[ωB97M-V//ωB97X-D3(BJ)] reactant adduct in the vapor-phase protolysis step TiCl4 + CH3CH2OH → Ti(CH3CH2O)Cl3 + HCl, spin multiplicity 1 (remark: not checked against measurements): enthalpy relative to the separated reactants at 298 K = -51.3 kJ mol⁻¹
[r2SCAN-D4//ωB97X-D3(BJ)] the reactant complex of the gas-phase protolysis Ti(CH3)Cl3 + HN(CH3)2 → Ti(N(CH3)2)(CH3)Cl2 + HCl, singlet (remark: not checked against measurements): enthalpy relative to the separated reactants at 298 K = -66.9 kJ mol⁻¹
[r2SCAN-D4//ωB97X-D3(BJ)] intermediate of the gas-phase ligand exchange Sc(N(CH3)2)3 + Al(CH3)3 → Sc(N(CH3)2)2(CH3) + Al(N(CH3)2)(CH3)2, singlet, with both the reactant and the product bonds (remark: not checked against measurements): enthalpy relative to the separated reactants at 298 K = -194.6 kJ mol⁻¹
[r2SCAN-D4//ωB97X-D3(BJ)] product complex of the gas-phase reaction Hf(MeCp)2(CH3)2 + SiH(NH2)3 → HfH(MeCp)(CH3)2 + Si(NH2)3(cyclo[C(CH3)CHCHCHCH]), singlet; second reactant: a molecular model of a hydride on nitride; surface modeled: silicon nitride (remark: not checked against measurements): enthalpy relative to the separated reactants at 298 K = 93.1 kJ mol⁻¹
[r2SCAN-D4//ωB97X-D3(BJ)] reactant complex of the gas-phase oxidative addition Ir(C2H4)(acac) + HI → IrH(C2H4)(acac)I, singlet; acac: acetylacetonate (remark: not checked against measurements): enthalpy relative to the separated reactants at 298 K = -117.2 kJ mol⁻¹
[ωB97M-V//ωB97X-D3(BJ)] exit-channel complex of the gas-phase protolysis RhF6 + HN(CH3)2 ⟶ Rh(N(CH3)2)F5 + HF, S = 3/2 (remark: not checked against measurements): enthalpy relative to the separated reactants at 298 K = -317.8 kJ mol⁻¹
[PW6B95-D3(BJ)//ωB97X-D3(BJ)] the reactant complex of the gas-phase abstraction Rh(Me-amd)(CO)2 + NH2 → Rh(CH3NC(CH3)NCH2)(CO)2 + NH3, doublet; Me-amd: N,N'-dimethylacetamidinate (remark: not checked against measurements): enthalpy relative to the separated reactants at 298 K = -29.0 kJ mol⁻¹
[r2SCAN-D4//ωB97X-D3(BJ)] product complex of the gas-phase protolysis ScCp2Cl + HBr → ScCp2Br + HCl, spin multiplicity 1 (remark: not checked against measurements): enthalpy relative to the separated reactants at 298 K = -50.1 kJ mol⁻¹
[PW6B95-D3(BJ)//ωB97X-D3(BJ)] exit-channel complex of the gas-phase GaF3 + SiCl(CH3)3 → GaClF2 + SiF(CH3)3 ligand exchange, spin multiplicity 1 (remark: not checked against measurements): enthalpy relative to the separated reactants at 298 K = -152.1 kJ mol⁻¹
[PBE0-D3(BJ)//ωB97X-D3(BJ)] an intermediate of the gas-phase oxidative addition TaHCp2 + GeH4 → TaH2(GeH3)Cp2, triplet, with both the old and the new bonds (remark: not checked against measurements; strong spin-orbit coupling is left out): enthalpy relative to the separated reactants at 298 K = 71.3 kJ mol⁻¹
[PBE0-D3(BJ)//ωB97X-D3(BJ)] pre-reactive complex for gas-phase ligand exchange between Nb(CH3)Cl4 and Al(CH3)3 to form Nb(CH3)2Cl3 and Al(CH3)2Cl, spin multiplicity 1 (remark: not checked against measurements): enthalpy relative to the separated reactants at 298 K = -30.0 kJ mol⁻¹
[ωB97M-V//ωB97X-D3(BJ)] reactant complex of the gas-phase abstraction Ru(cymene)(chd) + CH3 → Ru(cyclo[C(CH(CH2)(CH3))CHCHC(CH3)CHCH])(chd) + CH4, doublet; chd: 1,3-cyclohexadiene, cymene: p-cymene (remark: not checked against measurements): enthalpy relative to the separated reactants at 298 K = -5.8 kJ mol⁻¹
[PBE0-D3(BJ)//ωB97X-D3(BJ)] prereaction complex for the insertion WOCl4(g) + SiHCl(g) → WO(SiHCl2)Cl3(g), spin multiplicity 1 (remark: not checked against measurements): enthalpy relative to the separated reactants at 298 K = -80.5 kJ mol⁻¹
[PW6B95-D3(BJ)//ωB97X-D3(BJ)] reactant adduct in the vapor-phase protolysis step Ta(CH3)3Cl2 + HI → Ta(CH3)2Cl2I + CH4, spin multiplicity 1 (remark: not checked against measurements): enthalpy relative to the separated reactants at 298 K = -11.2 kJ mol⁻¹
[PBE0-D3(BJ)//ωB97X-D3(BJ)] reactant complex of the gas-phase abstraction Rh(C2H4)2(acac) + F → Rh(CH3C(O)CHC(CH2)O)(C2H4)2 + HF, doublet; acac: acetylacetonate (remark: not checked against measurements): enthalpy relative to the separated reactants at 298 K = -218.4 kJ mol⁻¹
[r2SCAN-D4//ωB97X-D3(BJ)] intermediate of the gas-phase ligand exchange Co(acac)2 + SiH2I2 → Co(acac)I + SiH2IOC(CH3)(CHC(CH3)(O)), quartet, with both the old and the new bonds; acac: acetylacetonate (remark: not checked against measurements): enthalpy relative to the separated reactants at 298 K = 5.4 kJ mol⁻¹
[r2SCAN-D4//ωB97X-D3(BJ)] reactant complex of the gas-phase ligand exchange Sn(N(CH3)2)4 + Al(CH3)3 → Sn(N(CH3)2)3(CH3) + Al(N(CH3)2)(CH3)2, spin multiplicity 1 (remark: not checked against measurements): enthalpy relative to the separated reactants at 298 K = -109.5 kJ mol⁻¹
[PW6B95-D3(BJ)//ωB97X-D3(BJ)] reactant adduct in the vapor-phase protolysis step Ga(C2H5)2(OH) + H2O → Ga(C2H5)(OH)2 + C2H6, spin multiplicity 1 (remark: not checked against measurements): enthalpy relative to the separated reactants at 298 K = -48.2 kJ mol⁻¹
[ωB97M-V//ωB97X-D3(BJ)] reactant complex of the gas-phase protolysis Ti(N(CH3)2)2Cl2 + CH3OH → Ti(N(CH3)2)2(CH3O)Cl + HCl, spin multiplicity 1 (remark: not checked against measurements): enthalpy relative to the separated reactants at 298 K = -41.1 kJ mol⁻¹
[r2SCAN-D4//ωB97X-D3(BJ)] an intermediate of the gas-phase oxidative addition Ru(CH2CHCH2)2 + Si2H6 → Ru(CH2CHCH2)2(SiH3)2, singlet, with both the old and the new bonds (remark: not checked against measurements): enthalpy relative to the separated reactants at 298 K = -182.7 kJ mol⁻¹
[PBE0-D3(BJ)//ωB97X-D3(BJ)] reactant adduct in the vapor-phase protolysis step TaBr2F3 + HF → TaBrF4 + HBr, spin multiplicity 1 (remark: not checked against measurements): enthalpy relative to the separated reactants at 298 K = -29.8 kJ mol⁻¹
[ωB97M-V//ωB97X-D3(BJ)] intermediate of the gas-phase addition Ta((CH3)3CN)(N(CH3)2)3 + SiH2Cl2 → Ta(SiH2ClNC(CH3)3)(N(CH3)2)3Cl, singlet, with both the reactant and the product bonds (remark: not checked against measurements): enthalpy relative to the separated reactants at 298 K = -11.6 kJ mol⁻¹
[r2SCAN-D4//ωB97X-D3(BJ)] gas-phase adduct of Pt(CH3)2 with SiHCl3 preceding oxidative addition to form PtH(SiCl3)(CH3)2, spin multiplicity 1 (remark: not checked against measurements): enthalpy relative to the separated reactants at 298 K = -87.5 kJ mol⁻¹
[r2SCAN-D4//ωB97X-D3(BJ)] the reactant complex of the gas-phase abstraction MoO2Cl2 + GeH3 → MoO2Cl + GeH3Cl, doublet (remark: not checked against measurements): enthalpy relative to the separated reactants at 298 K = -18.4 kJ mol⁻¹
[PBE0-D3(BJ)//ωB97X-D3(BJ)] the product complex of the gas-phase abstraction InCl3 + GeH3 → InCl2 + GeH3Cl, doublet (remark: not checked against measurements): enthalpy relative to the separated reactants at 298 K = -89.8 kJ mol⁻¹
[PW6B95-D3(BJ)//ωB97X-D3(BJ)] the reactant complex of the gas-phase protolysis Hf(N(CH3)2)4 + (CH3)2NNH2 → Hf(CH3N(CH3)NH)(N(CH3)2)3 + HN(CH3)2, singlet (remark: not checked against measurements): enthalpy relative to the separated reactants at 298 K = -53.8 kJ mol⁻¹
[PBE0-D3(BJ)//ωB97X-D3(BJ)] reactant complex of the gas-phase abstraction TiCpCl3 + SiCl3 → TiCpCl2 + SiCl4, doublet state (remark: not checked against measurements): enthalpy relative to the separated reactants at 298 K = -22.7 kJ mol⁻¹
[PW6B95-D3(BJ)//ωB97X-D3(BJ)] reactant complex of the gas-phase abstraction Cu(P(CH3)3)Cp + Cl → Cu(P(CH2)(CH3)2)Cp + HCl, doublet state (remark: not checked against measurements): enthalpy relative to the separated reactants at 298 K = -231.9 kJ mol⁻¹
[r2SCAN-D4//ωB97X-D3(BJ)] product complex of the gas-phase ligand exchange Ta((CH3)3CN)(N(CH3)2)3 + Al(CH3)3 → Ta((CH3)3CN)(N(CH3)2)2(CH3) + Al(N(CH3)2)(CH3)2, spin multiplicity 1 (remark: not checked against measurements): enthalpy relative to the separated reactants at 298 K = -163.6 kJ mol⁻¹
[r2SCAN-D4//ωB97X-D3(BJ)] pre-reactive complex for gas-phase ligand exchange between Pt(CH2CHCH2)2 and AlH3 to form PtH(CH2CHCH2) and AlH2(CH2CHCH2), spin multiplicity 1 (remark: not checked against measurements): enthalpy relative to the separated reactants at 298 K = -73.5 kJ mol⁻¹
[PW6B95-D3(BJ)//ωB97X-D3(BJ)] intermediate species in the vapor-phase ligand exchange of CuI with TiCl4 producing CuCl and TiCl3I, singlet, with both the reactant and the product bonds (remark: not checked against measurements): enthalpy relative to the separated reactants at 298 K = -55.0 kJ mol⁻¹
[ωB97M-V//ωB97X-D3(BJ)] product complex of the gas-phase silylation MoHCp(CO)3 + SiH4 → MoH(SiH3)(CO)3 + CpH, spin multiplicity 1 (remark: not checked against measurements): enthalpy relative to the separated reactants at 298 K = 64.4 kJ mol⁻¹